First-principles data

rev-vdW-DF2 gives AlI$_3$ adsorbed on Al-terminated Al$_3$Ti(110) precovered with 17.9 Ti per nm² (supercell area of 1.4 nm²) (remark: this method missed its lab check on clean surfaces; the surface itself rearranges; the program warned about an electronic state; an adsorbate has partly split; it may split as it lands) an E$_{ads}$ (negative if bound) of -4.31 eV.
r2SCAN with HSE06 band edges gives the point defect $\mathrm{Se_{C}}$ in B$_4$C (boron carbide) (No. 8) (Wyckoff 2a site with 6 B neighbours, mean distance 1.74 Å, under the most favourable growth conditions, Δμ_Se = -0.64 eV and Δμ_C = -0.55 eV relative to the elemental phases) (remark: not converged with the cell's size; an unsure finite-size correction; not checked against measurements) a defect formation energy ΔH$_D$,q (q = -3, E$_F$ = E$_V$) of 17.22 eV.
HSE06 gives Fe on Ga's site next to Si on Ga's site in beta-Ga2O3 (C2/m) (charge +1, spin 5/2, on the Ga site with 4 O at a mean 1.84 Å and the Ga site with 6 O at a mean 2.00 Å, about Cs symmetry, nucleus: Fe with 6 O at 1.95 to 2.12 Å, part of the defect and with the most spin) (remark: transition-metal guests' couplings missed their lab check; the orbital term is left out, and may be large) a ⁵⁷Fe hyperfine coupling constant A$_1$ (principal values A$_1$, A$_2$, A$_3$ in order of increasing magnitude) of -20.7 MHz, a ⁵⁷Fe hyperfine principal value of intermediate magnitude of -20.8 MHz, a principal ⁵⁷Fe hyperfine coupling constant of largest magnitude of -20.9 MHz and a core-polarization contribution to the ⁵⁷Fe isotropic hyperfine coupling constant of -30.1 MHz.
HISS predicts that interstitial C near the interface of amorphous Al2O3 on amorphous InGaZn4O7 (3.5 Å into the amorphous InGaZn4O7 from interface 2, bonded to 3 O at charge +4, bonded to 1 In + 2 O at charge +2) (remark: one site in one model; shallow levels aren't counted; includes a wider rearrangement of the stack) has a lowest-formation-energy charge state with the Fermi level at the valence band edge of amorphous InGaZn$_4$O$_7$ of 4 e and an equilibrium charge state at E$_F$ = E$_C$ in a-InGaZn$_4$O$_7$ of 2 e.